Simulation summary

Task: estimate the vdW-DF-cx result for the calcium tin arsenide CaSnAs2 (I-42d, #122) (remark: doubtful: it relaxed to a cell whose proportions differ from the given one's by over 8%).
Answer: electron effective mass 0.11 electron masses

Task: estimate the WC result for La2Rh4NiPtB2 (I4/mmm, #139).
Answer: density of states within about 0.2 eV of the Fermi level 0.140 states/eV per atom